{"formula": "PdNb2S4Se2", "sg": "C2/m", "xc": "r²SCAN+D3(BJ)", "average distance between Nb and its 7 nearest neighbours [Å]": 2.541}
{"formula": "monoclinic Ti3NbB4", "sg": "Cm", "xc": "r2SCAN", "average distance between Nb and its 7 nearest neighbours [Å]": 2.405, "average distance between Ti and its 7 nearest neighbours [Å]": 2.397}